Simulation summary

With harmonic transition-state theory on rev-vdW-DF2, we obtain for the reaction Mo(CH2CHCH2)Cp(CO)* → Mo(CH2CHCH2)(CO)* + (Cp)* on Mo(110) (remark: this method missed its lab check on barriers; DFT didn't follow the whole path) a lg(k_fwd/s⁻¹) at 200 °C of 3.0, a lg(k_fwd/s⁻¹) at 300 °C of 4.8, a lg(k_fwd/s⁻¹) at 400 °C of 6.1 and a 300 °C reverse rate constant per site at unit coverages, log10(k/s⁻¹) of 0.3.